Formula & Symmetry & Case & Method & γ_surf [J m-2] \\
\hline
SrZnOTe & P63mc & (11-20) surface, 10.4 Å film & r2SCAN+D4 & 0.57 \\